Computed values

Si3GeO8 in P4/mmm was studied in r2SCAN, where its volume equals 8.0 Å^3/atom.